Simulation summary

Crystal, Space group, Case, Method, Remark, Smallest-magnitude principal component of A(²⁷Al) [MHz], Intermediate-magnitude principal component of A(²⁷Al) [MHz], ²⁷Al principal hyperfine constant A_ii (largest in magnitude) [MHz]
corundum (Al₂O₃), -, "nitrogen interstitial, charge 0, spin 1/2, about C1 symmetry, nucleus: Al with 5 O at 1.80 to 2.00 Å and 1 N at 2.04 Å, 2.04 Å from the atom with the most spin", HSE06, the isotropic part lacks core polarization, 39.7, 39.8, 61.1
wurtzite AlN, P6₃mc, "nitrogen monovacancy neighboring oxygen replacing nitrogen, charge -1, spin 1/2, about Cs symmetry, nucleus: Al with 3 N at 1.91 to 1.95 Å, 2.65 Å from the atom with the most spin, mean of 2 alike", HSE06, the isotropic part lacks core polarization, 318, 324, 380
alpha-quartz SiO2, P3221, "Al on Si's site next to As on Si's site, charge -1, spin 1/2, about C1 symmetry, nucleus: Al with 4 O at 1.72 to 1.75 Å, part of the defect, 3.15 Å from the atom with the most spin", HSE06, this charge is never the stable one; the isotropic part lacks core polarization, -1.20, -1.68, -2.30
orthorhombic HfO₂, Pca2₁, "aluminum replacing hafnium, charge 0, spin 1/2, about C1 symmetry, nucleus: Al with 6 O at 1.91 to 2.01 Å, part of the defect, 1.97 Å from the atom with the most spin", HSE06, "a lower, rearranged state exists; the electron may be partly the host's own; the isotropic part lacks core polarization", -22.8, -25.5, -25.8